DFT results

As4O3S3 [C2] by r2SCAN+D3(BJ)-ATM -> hole eff. mass (directional harmonic avg.) 1.653 m0
Cd2HfTiO6 [I4/m] by PBE -> hole eff. mass (directional harmonic avg.) 2.493 m0
Sn3SSeTe [#156] by r²SCAN (remark: doubtful: the gap is so narrow that the bands may be inverted) -> hole eff. mass (directional harmonic avg.) 0.255 m0
BaSnF6 [R-3], +1.5% biaxial strain in the (0001) plane, other dimensions held by PBE (remark: doubtful) -> hole eff. mass (directional harmonic avg.) 3.701 m0
B2CS [#156] by LAK -> hole eff. mass (directional harmonic avg.) 0.514 m0
h-boron nitride, under biaxial strain of +2% in the (0001) plane by rev-vdW-DF2 (remark: doubtful) -> hole eff. mass (directional harmonic avg.) 1.188 m0, ΔE vs. the undeformed cell 22.55 meV per atom
ordered Ga0.2Al0.8P0.2As0.8 [#160] by PBEsol -> hole eff. mass (directional harmonic avg.) 0.203 m0
α-bismuth oxide, under biaxial strain of -1.5% in the (010) plane by AM05 -> hole eff. mass (directional harmonic avg.) 1.195 m0